Relaxed structures from a DFT study of the Te vacancy at the Cd core of the 30° Shockley partial in CdTe (F-43m)

They can include metastable forms and reference structures, such as a clean host or a free molecule. Learned potentials proposed many of the starting structures, and made any amorphous part.

The defect in the perfect supercell (Cd288Te287, charge +1, net moment 1 μB), relaxed in r2SCAN:
575
Lattice="24.0947 -22.7167 0 24.0947 22.7167 0 0 0 18.5481" pbc="T T T"
Cd 24.089 -22.714 0.008
Te 24.09 -19.876 0.003
Cd 26.769 -18.928 0.001
Te 18.751 -16.068 0.003
Te 26.775 -16.087 -0.002
Cd 21.431 -15.129 0.001
Te 13.389 -12.293 0.003
Te 21.427 -12.293 -0.001
Cd 16.067 -11.348 0.002
Cd 32.136 -11.344 -0.001
Te 16.067 -8.51 0.001
Cd 10.709 -7.568 0.003
Cd 34.819 -7.495 0.028
Te 10.705 -4.729 0.002
Cd 5.343 -3.788 0.004
Cd 13.385 -3.786 -0.001
Te 5.346 -0.948 0.002
Te 45.498 -0.945 0.013
Cd 8.026 -0.004 0
Cd 40.173 0.093 0.028
Te 40.17 2.906 0.016
Cd 34.807 3.8 -0.001
Cd 42.861 3.816 0.01
Te 26.776 6.627 -0.001
Te 34.808 6.634 0.001
Cd 21.423 7.564 -0.002
Cd 29.452 7.574 0
Cd 37.483 7.588 0.004
Te 21.422 10.407 0.004
Te 29.452 10.413 0.005
Cd 16.082 11.305 0.023
Cd 24.102 11.354 0.005
Cd 32.129 11.362 0.004
Te 24.096 14.195 0.016
Te 32.126 14.201 0.006
Cd 18.797 15.137 0.007
Cd 26.776 15.145 0.009
Te 26.755 17.984 0.005
Cd 21.401 18.938 0.007
Te 42.802 -4.748 0.058
Te 16.101 14.174 0.055
Cd 33.599 -3.798 2.203
Cd 22.765 -18.921 2.325
Te 22.762 -16.083 2.32
Te 30.785 -16.093 2.314
Cd 17.408 -15.13 2.323
Cd 25.44 -15.137 2.317
Te 17.408 -12.293 2.32
Te 25.444 -12.297 2.314
Te 33.465 -12.31 2.311
Cd 28.119 -11.351 2.312
Cd 12.048 -11.349 2.322
Cd 20.086 -11.349 2.317
Te 12.048 -8.512 2.322
Te 20.088 -8.511 2.315
Te 28.132 -8.509 2.306
Te 36.141 -8.535 2.308
Cd 14.726 -7.567 2.319
Cd 22.765 -7.567 2.311
Cd 30.803 -7.558 2.301
Te 6.683 -4.731 2.323
Te 14.725 -4.728 2.318
Te 22.772 -4.728 2.31
Te 30.891 -4.72 2.267
Te 38.88 -4.749 2.296
Cd 9.364 -3.787 2.32
Cd 17.404 -3.786 2.314
Cd 25.449 -3.784 2.307
Te 33.491 -0.959 2.284
Te 1.331 -0.947 2.324
Te 9.365 -0.947 2.318
Te 17.404 -0.947 2.313
Te 25.441 -0.944 2.308
Te 41.5 -0.946 2.32
Cd 4.011 -0.001 2.321
Cd 12.044 -0.006 2.316
Cd 20.081 -0.003 2.311
Cd 28.115 0.004 2.305
Cd 36.159 -0.011 2.301
Cd 44.173 0.013 2.337
Te 4.011 2.839 2.318
Te 12.045 2.835 2.314
Te 20.082 2.838 2.311
Te 28.116 2.842 2.311
Te 36.157 2.83 2.303
Te 44.18 2.849 2.327
Cd 6.69 3.782 2.316
Cd 14.723 3.775 2.312
Cd 22.759 3.783 2.313
Cd 30.79 3.792 2.313
Cd 38.818 3.817 2.341
Te 14.724 6.619 2.31
Te 22.76 6.624 2.318
Te 30.792 6.629 2.318
Te 38.822 6.649 2.326
Cd 17.407 7.542 2.317
Cd 9.367 7.562 2.312
Cd 25.437 7.571 2.318
Cd 33.468 7.579 2.321
Te 17.418 10.388 2.332
Te 25.435 10.412 2.326
Te 33.467 10.416 2.323
Cd 12.046 11.334 2.31
Cd 20.093 11.346 2.326
Cd 28.113 11.36 2.324
Te 20.084 14.19 2.341
Te 28.109 14.2 2.329
Cd 22.765 15.146 2.335
Cd 30.787 15.147 2.325
Te 22.737 17.985 2.329
Cd 25.421 18.93 2.326
Cd 38.796 -7.581 2.358
Cd 41.547 -3.786 2.414
Te 24.098 -19.872 4.642
Cd 26.776 -18.927 4.638
Te 18.746 -16.08 4.64
Te 26.774 -16.088 4.636
Cd 21.424 -15.134 4.637
Cd 29.45 -15.146 4.633
Te 13.388 -12.293 4.641
Te 21.425 -12.296 4.635
Te 29.452 -12.305 4.63
Cd 24.102 -11.351 4.632
Cd 32.125 -11.361 4.629
Cd 16.067 -11.349 4.638
Te 16.068 -8.511 4.637
Te 24.108 -8.512 4.628
Te 32.132 -8.52 4.622
Cd 10.707 -7.567 4.641
Cd 18.746 -7.567 4.633
Cd 26.782 -7.565 4.621
Cd 34.803 -7.578 4.626
Te 10.701 -4.729 4.642
Te 18.747 -4.729 4.632
Te 26.819 -4.726 4.611
Te 34.824 -4.739 4.595
Cd 5.346 -3.786 4.643
Cd 13.382 -3.787 4.638
Cd 21.425 -3.786 4.627
Cd 29.506 -3.79 4.58
Cd 37.485 -3.776 4.589
Te 29.468 -0.951 4.614
Te 5.348 -0.947 4.639
Te 13.383 -0.947 4.635
Te 21.424 -0.946 4.628
Te 37.499 -0.944 4.622
Te 45.516 -0.939 4.649
Cd 0.007 0.008 4.645
Cd 8.027 -0.003 4.637
Cd 16.062 -0.006 4.632
Cd 24.1 0.001 4.627
Cd 32.142 -0.009 4.606
Cd 40.176 0.013 4.636
Te 8.028 2.838 4.634
Te 16.064 2.835 4.63
Te 24.099 2.841 4.631
Te 32.138 2.83 4.622
Te 40.165 2.849 4.644
Cd 10.706 3.778 4.633
Cd 18.743 3.774 4.632
Cd 26.775 3.788 4.63
Cd 34.812 3.783 4.62
Cd 42.842 3.802 4.643
Te 10.708 6.621 4.63
Te 18.747 6.615 4.636
Te 26.775 6.627 4.638
Te 34.809 6.622 4.633
Cd 13.385 7.558 4.63
Cd 21.423 7.566 4.638
Cd 29.451 7.576 4.637
Cd 37.479 7.589 4.644
Te 13.388 10.402 4.628
Te 21.423 10.409 4.648
Te 29.449 10.415 4.643
Cd 16.064 11.339 4.638
Cd 24.101 11.358 4.645
Cd 32.127 11.364 4.64
Te 16.078 14.183 4.639
Te 32.123 14.203 4.644
Cd 26.773 15.148 4.648
Te 26.759 17.987 4.648
Te 42.868 -4.736 4.714
Te 24.093 14.199 4.654
Cd 18.753 15.143 4.66
Cd 21.448 18.942 4.669
Te 33.464 -12.313 6.945
Cd 28.11 -11.36 6.947
Te 28.111 -8.52 6.943
Te 36.149 -8.529 6.936
Cd 22.764 -7.568 6.946
Cd 30.782 -7.575 6.935
Cd 38.822 -7.582 6.948
Te 22.776 -4.729 6.941
Te 30.804 -4.736 6.927
Te 38.836 -4.741 6.905
Cd 25.456 -3.787 6.925
Cd 33.474 -3.785 6.913
Te 25.446 -0.948 6.94
Te 33.477 -0.949 6.933
Cd 20.083 -0.007 6.948
Cd 28.122 -0.003 6.933
Cd 36.148 0.004 6.938
Te 20.085 2.834 6.949
Te 28.119 2.836 6.943
Te 36.15 2.84 6.944
Cd 14.723 3.773 6.949
Cd 30.794 3.782 6.939
Te 14.727 6.615 6.946
Cd 9.368 7.561 6.949
Cd 33.467 7.577 6.947
Cd 12.042 11.344 6.944
Cd 22.761 -18.923 6.959
Te 22.757 -16.086 6.956
Te 30.786 -16.094 6.951
Cd 17.406 -15.133 6.958
Cd 25.435 -15.142 6.954
Te 17.406 -12.296 6.956
Te 25.435 -12.303 6.951
Cd 20.084 -11.351 6.953
Cd 12.048 -11.348 6.959
Te 12.048 -8.511 6.959
Te 20.087 -8.513 6.951
Cd 14.727 -7.568 6.956
Te 6.675 -4.729 6.969
Te 14.727 -4.729 6.954
Cd 9.357 -3.787 6.96
Cd 17.406 -3.787 6.952
Cd 41.505 -3.771 7.011
Te 1.337 -0.946 6.964
Te 9.363 -0.948 6.957
Te 17.404 -0.947 6.95
Te 41.502 -0.938 6.961
Cd 4.015 0 6.96
Cd 12.042 -0.006 6.953
Cd 44.183 0.011 6.967
Te 4.014 2.839 6.957
Te 12.044 2.835 6.951
Te 44.176 2.847 6.96
Cd 6.692 3.782 6.954
Cd 22.76 3.786 6.951
Cd 38.823 3.8 6.958
Te 22.759 6.627 6.958
Te 30.793 6.621 6.951
Te 38.823 6.635 6.957
Cd 17.403 7.558 6.951
Cd 25.436 7.574 6.956
Te 17.408 10.402 6.952
Te 25.434 10.415 6.966
Te 33.467 10.415 6.956
Cd 20.085 11.352 6.966
Cd 28.112 11.362 6.962
Te 20.081 14.195 6.98
Te 28.104 14.202 6.969
Cd 22.761 15.146 6.974
Cd 30.784 15.148 6.963
Te 22.759 17.985 6.993
Cd 25.44 18.932 6.977
Cd 34.779 -7.571 9.223
Te 34.808 -4.733 9.247
Cd 29.445 -3.784 9.235
Cd 37.484 -3.788 9.194
Te 24.092 -19.876 9.278
Cd 26.771 -18.932 9.275
Te 18.742 -16.084 9.276
Te 26.77 -16.093 9.272
Cd 29.446 -15.15 9.269
Cd 21.42 -15.139 9.275
Te 13.389 -12.296 9.276
Te 21.419 -12.301 9.273
Te 29.447 -12.309 9.266
Cd 24.096 -11.357 9.269
Cd 32.121 -11.37 9.26
Cd 16.067 -11.35 9.275
Te 16.069 -8.512 9.274
Te 24.098 -8.518 9.267
Te 32.117 -8.527 9.255
Cd 10.708 -7.567 9.277
Cd 18.747 -7.568 9.271
Cd 26.773 -7.573 9.262
Te 10.704 -4.729 9.276
Te 18.753 -4.729 9.268
Te 26.776 -4.734 9.256
Te 42.826 -4.728 9.336
Cd 5.332 -3.789 9.291
Cd 13.384 -3.787 9.273
Cd 21.434 -3.789 9.263
Te 37.483 -0.951 9.264
Te 5.344 -0.95 9.281
Te 13.384 -0.947 9.271
Te 21.426 -0.949 9.265
Te 29.459 -0.947 9.257
Te 45.511 -0.946 9.285
Cd 0.001 0.004 9.28
Cd 8.024 -0.006 9.276
Cd 16.063 -0.005 9.269
Cd 24.103 -0.005 9.26
Cd 32.132 0 9.25
Cd 40.154 0.016 9.264
Te 8.026 2.834 9.274
Te 16.064 2.836 9.268
Te 24.102 2.836 9.266
Te 32.131 2.837 9.262
Te 40.16 2.848 9.277
Cd 10.704 3.775 9.27
Cd 18.744 3.774 9.267
Cd 26.778 3.783 9.263
Cd 34.8 3.802 9.25
Cd 42.84 3.798 9.276
Te 10.706 6.617 9.267
Te 18.747 6.617 9.266
Te 26.777 6.623 9.271
Te 34.806 6.636 9.269
Cd 13.385 7.55 9.263
Cd 21.421 7.575 9.277
Cd 29.454 7.571 9.269
Cd 37.483 7.585 9.274
Te 13.389 10.395 9.257
Te 21.417 10.419 9.29
Te 29.452 10.41 9.276
Cd 16.061 11.345 9.261
Cd 24.098 11.362 9.285
Cd 32.129 11.361 9.275
Te 16.069 14.191 9.267
Te 24.087 14.203 9.299
Te 32.125 14.2 9.279
Cd 18.748 15.149 9.294
Cd 26.768 15.149 9.289
Te 26.742 17.988 9.313
Cd 21.418 18.933 9.307
Te 36.117 -8.56 11.537
Te 38.853 -4.763 11.522
Cd 33.418 -3.789 11.541
Cd 22.759 -18.926 11.596
Te 22.755 -16.089 11.594
Te 30.779 -16.101 11.588
Cd 17.407 -15.133 11.595
Cd 25.433 -15.146 11.591
Te 17.406 -12.296 11.594
Te 25.431 -12.307 11.588
Te 33.454 -12.321 11.581
Cd 20.084 -11.352 11.592
Cd 28.105 -11.364 11.583
Cd 12.049 -11.35 11.594
Te 12.049 -8.512 11.594
Te 20.086 -8.514 11.59
Te 28.108 -8.524 11.583
Cd 14.728 -7.567 11.592
Cd 22.763 -7.571 11.588
Cd 30.78 -7.584 11.574
Cd 38.764 -7.616 11.551
Te 6.685 -4.734 11.601
Te 14.728 -4.728 11.59
Te 22.771 -4.731 11.586
Te 30.766 -4.742 11.568
Cd 9.364 -3.787 11.596
Cd 17.408 -3.787 11.586
Cd 25.448 -3.787 11.585
Te 1.319 -0.953 11.604
Te 33.473 -0.951 11.576
Te 9.364 -0.948 11.594
Te 17.406 -0.947 11.586
Te 25.441 -0.948 11.582
Te 41.498 -0.939 11.584
Cd 4.002 -0.009 11.599
Cd 12.044 -0.006 11.59
Cd 20.084 -0.005 11.584
Cd 28.113 -0.001 11.575
Cd 44.18 0.016 11.597
Cd 36.129 0.05 11.554
Te 4.005 2.831 11.595
Te 12.045 2.835 11.588
Te 20.084 2.836 11.586
Te 28.117 2.838 11.583
Te 44.171 2.849 11.598
Te 36.141 2.87 11.579
Cd 6.684 3.774 11.592
Cd 14.723 3.775 11.587
Cd 22.761 3.78 11.583
Cd 30.79 3.789 11.58
Cd 38.824 3.807 11.588
Te 14.724 6.619 11.586
Te 22.762 6.622 11.589
Te 30.792 6.626 11.589
Te 38.822 6.64 11.594
Cd 17.406 7.546 11.583
Cd 9.361 7.551 11.585
Cd 25.44 7.569 11.59
Cd 33.466 7.58 11.589
Te 17.415 10.393 11.568
Te 25.437 10.409 11.598
Te 33.468 10.417 11.594
Cd 12.039 11.304 11.574
Cd 20.084 11.37 11.609
Cd 28.116 11.357 11.596
Te 20.062 14.218 11.631
Te 28.11 14.196 11.602
Cd 30.788 15.144 11.598
Cd 22.75 15.156 11.612
Cd 25.374 18.924 11.629
Cd 41.544 -3.768 11.676
Te 22.677 17.994 11.67
Cd 37.164 -3.561 13.348
Cd 34.797 -7.618 13.833
Te 16.093 14.178 13.846
Te 24.082 -19.889 13.916
Cd 26.761 -18.939 13.913
Te 18.743 -16.082 13.915
Te 26.765 -16.099 13.909
Cd 29.442 -15.154 13.906
Cd 21.423 -15.138 13.914
Te 13.389 -12.293 13.913
Te 21.423 -12.3 13.911
Te 29.442 -12.312 13.903
Cd 24.1 -11.355 13.909
Cd 32.114 -11.371 13.895
Cd 16.067 -11.348 13.912
Te 16.068 -8.511 13.911
Te 24.104 -8.516 13.907
Te 32.121 -8.526 13.899
Cd 10.71 -7.569 13.913
Cd 18.746 -7.567 13.908
Cd 26.779 -7.57 13.905
Te 34.74 -4.764 13.896
Te 10.707 -4.73 13.913
Te 18.748 -4.729 13.906
Te 26.794 -4.73 13.906
Cd 5.341 -3.789 13.917
Cd 13.386 -3.787 13.909
Cd 21.426 -3.787 13.904
Cd 29.469 -3.781 13.91
Te 5.344 -0.95 13.916
Te 45.48 -0.961 13.924
Te 13.386 -0.947 13.908
Te 21.424 -0.947 13.903
Te 29.453 -0.945 13.899
Te 37.484 -0.875 13.907
Cd 8.024 -0.005 13.912
Cd 16.064 -0.005 13.905
Cd 24.1 -0.001 13.901
Cd 32.12 0.008 13.886
Cd 40.199 0.033 13.893
Cd 48.168 -0.012 13.921
Te 8.026 2.835 13.91
Te 16.065 2.836 13.905
Te 24.1 2.838 13.903
Te 32.129 2.842 13.902
Te 40.156 2.86 13.914
Cd 10.705 3.775 13.907
Cd 18.743 3.777 13.904
Cd 26.776 3.785 13.902
Cd 34.798 3.803 13.904
Cd 42.84 3.801 13.917
Te 10.707 6.619 13.904
Te 18.744 6.621 13.906
Te 26.777 6.624 13.909
Te 34.806 6.637 13.91
Cd 13.384 7.555 13.905
Cd 21.424 7.562 13.906
Cd 29.453 7.573 13.908
Cd 37.482 7.588 13.911
Te 13.387 10.406 13.904
Te 21.423 10.406 13.914
Te 29.453 10.412 13.915
Cd 16.079 11.307 13.877
Cd 24.103 11.355 13.917
Cd 32.13 11.362 13.914
Te 24.093 14.195 13.921
Te 32.127 14.2 13.917
Cd 26.774 15.141 13.92
Te 26.753 17.98 13.924
Cd 18.771 15.214 13.951
Cd 21.269 18.917 13.986
Te 42.629 -4.684 14.125
Cd 22.748 -18.935 16.233
Te 22.756 -16.094 16.231
Te 30.778 -16.099 16.226
Cd 17.407 -15.129 16.233
Cd 25.433 -15.146 16.228
Te 17.407 -12.293 16.231
Te 25.439 -12.305 16.226
Te 33.44 -12.324 16.22
Cd 28.114 -11.357 16.225
Cd 12.049 -11.349 16.233
Cd 20.085 -11.35 16.229
Te 12.049 -8.512 16.233
Te 20.087 -8.512 16.227
Te 28.126 -8.515 16.221
Te 36.074 -8.54 16.213
Cd 38.819 -8.249 16.226
Cd 14.727 -7.567 16.23
Cd 22.763 -7.568 16.225
Cd 30.796 -7.565 16.227
Te 6.684 -4.733 16.234
Te 14.727 -4.728 16.228
Te 22.77 -4.729 16.223
Te 30.836 -4.726 16.223
Cd 9.364 -3.788 16.231
Cd 17.406 -3.786 16.225
Cd 25.446 -3.784 16.222
Te 1.323 -0.952 16.237
Te 9.365 -0.948 16.23
Te 17.405 -0.946 16.224
Te 25.441 -0.945 16.22
Te 33.459 -0.94 16.213
Cd 4.005 -0.006 16.233
Cd 12.044 -0.006 16.227
Cd 20.082 -0.004 16.221
Cd 28.113 0.004 16.22
Cd 36.108 0.031 16.249
Cd 44.162 -0.012 16.243
Te 4.006 2.834 16.231
Te 12.045 2.836 16.225
Te 20.084 2.836 16.222
Te 28.115 2.842 16.222
Te 44.161 2.83 16.236
Te 36.148 2.858 16.221
Cd 6.684 3.776 16.228
Cd 14.724 3.774 16.223
Cd 22.76 3.782 16.223
Cd 30.788 3.792 16.222
Cd 38.824 3.811 16.236
Te 14.725 6.619 16.222
Te 22.76 6.624 16.227
Te 30.792 6.629 16.228
Te 38.822 6.645 16.231
Cd 9.361 7.546 16.224
Cd 17.403 7.558 16.223
Cd 25.438 7.569 16.228
Cd 33.467 7.58 16.23
Te 17.399 10.408 16.223
Te 25.437 10.41 16.235
Te 33.468 10.417 16.233
Cd 12.012 11.306 16.22
Cd 20.085 11.336 16.231
Cd 28.116 11.357 16.234
Te 20.088 14.183 16.235
Te 28.11 14.197 16.239
Cd 22.77 15.139 16.245
Cd 30.789 15.145 16.235
Te 22.721 17.977 16.241
Cd 25.409 18.927 16.237
Cd 33.505 -3.77 16.294
Te 41.447 -0.921 16.253
Cd 41.17 -3.733 16.515
Cd 37.91 -3.74 18.367
Cd 29.451 -15.137 18.545
Te 29.462 -12.294 18.542
Cd 24.104 -11.35 18.544
Te 24.108 -8.512 18.541
Te 32.166 -8.496 18.534
Cd 18.745 -7.567 18.545
Cd 26.783 -7.566 18.539
Te 18.748 -4.728 18.544
Te 26.798 -4.727 18.537
Te 35.093 -4.679 18.458
Cd 21.426 -3.785 18.541
Cd 29.472 -3.785 18.539
Te 13.385 -0.947 18.545
Te 21.423 -0.946 18.54
Te 29.458 -0.945 18.535
Te 37.527 -0.926 18.509
Cd 16.064 -0.005 18.542
Cd 24.099 0 18.539
Cd 32.125 0.015 18.54
Te 8.027 2.837 18.546
Te 16.064 2.836 18.542
Te 24.099 2.84 18.542
Te 32.133 2.848 18.541
Cd 10.706 3.777 18.544
Cd 18.743 3.777 18.54
Cd 26.775 3.788 18.542
Te 10.708 6.62 18.542
Te 18.744 6.62 18.54
Cd 13.386 7.558 18.54
Te 13.389 10.407 18.534
